Simulation summary

tetragonal (P42/nmc) Hf0.5Zr0.5O2 with Ti on 6.25% of the cation sites, clamped to the polar phase's (111) plane at +1% biaxial strain, in its own lowest orientation, one quasi-random Hf15Zr15Ti2O64 cell / r²SCAN+rVV10 / mean Bader charge of Ti: 2.35 e / mean Bader charge of Hf: 2.73 e / mean Bader charge of Zr: 2.70 e / mean Bader charge of O: -1.35 e